First-principles data

[DD-PBE0 on HSE06 geometries] wurtzite AlN (P63mc), Y on Al's site next to interstitial H, charge 0, spin 1/2, about Cs symmetry, nucleus: Al with 4 N at 1.88 to 1.89 Å, 3.9 Å from the atom with the most spin, mean of 2 alike (remark: this charge is never the stable one; the isotropic part lacks core polarization): isotropic ²⁷Al HFCC = 29.7 MHz, ²⁷Al anisotropic hyperfine constant b (A∥ = a + 2b) = 3.39 MHz